When the (110) surface of B2 GaCo (Pm-3m) (12.2 Å film) is calculated with WC, the density of states within about 0.2 eV of the Fermi energy is 0.602 states/eV per atom.